Computed values

Crystal  System  Theory  Remark  Permanent energy change of the relaxed substrate and any sputtered or scattered species at rest, referenced to the unbombarded substrate and free projectile [eV]
F-modified Si(100) (13.5 F nm⁻² added to the bare p(2×2) buckled-dimer reconstruction)  one impact of a neutral 50 eV Ar atom, incident at 30° from the normal, on a line that passes 1.53 Å from F 1.0 Å above the top and 1.74 Å from F 0.9 Å above the top, slab at 0 K  PBEsol on r2SCAN geometries  not checked against measurements; a longer run might end differently; one trajectory, not a mean  4.99
Mo(110) covered by a half-monolayer O adlayer in threefold hollows, (2×1) periodicity  one impact of a neutral 50 eV Ar atom, normal incidence, impact parameter 0.72 Å to O (1.1 Å above the top) and 0.97 Å to Mo (0.1 Å below the top), slab at 0 K  r²SCAN  not checked against measurements; one trajectory, not a mean  0.58
adsorbate-free Si$_{0.5}$Ge$_{0.5}$(100) with p(2×2) dimer buckling  one impact of a neutral 50 eV Ar atom, incident at 55° from the normal, on a line that passes 0.66 Å from Si 3.0 Å below the top and 1.91 Å from Si 1.8 Å below the top, slab at 0 K  PBEsol on r2SCAN geometries  not checked against measurements; not converged with the k-mesh; one trajectory, not a mean  7.28